Formula & System & Method & Remark & Result \\
\hline
pristine (0001) facet of Ru & ordered monolayer of the carboxylic acid C12H24O3 (R-COOH → RCOO* + ½ H2, R = 11-hydroxyundecyl), surface density 5.29 molecules per nm², 1 in each cell & optB88-vdW on rev-vdW-DF2 geometries & this kind of calculation missed its lab check; such changes were mostly too negative; noisy by about 0.05 eV & work function change upon coating -2.18 eV \\
surface-hydroxylated alpha-Al$_2$O$_3$(0001) with bridged OH groups at an areal density of 15.3 nm⁻² & ordered monolayer of the aminosilane C14H16F17NSi (O-H* + R-SiMe2(NMe2) → O-SiMe2R* + HNMe2, R = 1H,1H,2H,2H-perfluorodecyl), surface density 2.04 molecules per nm², 2 in each cell & BEEF-vdW on rev-vdW-DF2 geometries & this kind of calculation missed its lab check; such changes were mostly too negative & Φ$_{coated}$ − Φ$_{uncoated}$ (step in E$_{vac}$ at zero band bending) 1.02 eV \\
bare monoclinic HfO2(-111) & ordered monolayer of the thiol C18H38S (R-SH → RS* + H*, R = octadecyl, H* on a surface anion), 4.58 molecules per nm², 2 per cell & r2SCAN+rVV10 on rev-vdW-DF2 geometries & this kind of calculation missed its lab check; such changes were mostly too negative; protons moved, so the layer isn't quite the equation's product & Φ$_{coated}$ − Φ$_{uncoated}$ (step in E$_{vac}$ at zero band bending) -0.62 eV \\
pristine (110) facet of W & ordered monolayer of the phosphonic acid C12H11O3P (R-PO(OH)2 → RPO3H* + ½ H2, R = biphenyl-4-yl), surface density 3.54 molecules per nm², 1 in each cell & rev-vdW-DF2 & this kind of calculation missed its lab check; such changes were mostly too negative & work function change upon coating -2.17 eV \\
adsorbate-free Cu$_2$O(111) & ordered monolayer of the carboxylic acid C11H5F17O2 (R-COOH → RCOO* + H*, R = 1H,1H,2H,2H-perfluorodecyl, H* on a surface anion), surface density 3.23 molecules per nm², 1 in each cell & BEEF-vdW on rev-vdW-DF2 geometries & this kind of calculation missed its lab check; such changes were mostly too negative; a non-stoichiometric surface may be more stable; includes a rearrangement of the surface & Φ$_{coated}$ − Φ$_{uncoated}$ (step in E$_{vac}$ at zero band bending) 0.64 eV \\
pristine (0001) facet of Co & ordered monolayer of the amine C6H7N (R-NH2 → RNH2*, R = phenyl), surface density 4.76 molecules per nm², 2 in each cell & rev-vdW-DF2 & this kind of calculation missed its lab check; such changes were mostly too negative & work function change upon coating -2.33 eV \\
pristine (100) facet of Cu & ordered monolayer of the phosphonic acid C11H25O3P (R-PO(OH)2 → RPO3H* + ½ H2, R = undecyl), surface density 5.26 molecules per nm², 2 in each cell & rev-vdW-DF2 & this kind of calculation missed its lab check; such changes were mostly too negative; a proton has passed between the heads, so the equation gives their average form & work function change upon coating -0.84 eV \\
adsorbate-free TiN(100) & ordered monolayer of the carboxylic acid C13H26O2 (R-COOH → RCOO* + ½ H2, R = dodecyl), surface density 3.2 molecules per nm², 2 in each cell & optB88-vdW on rev-vdW-DF2 geometries & this kind of calculation missed its lab check; such changes were mostly too negative; noisy by about 0.05 eV & work function change upon coating 0.24 eV \\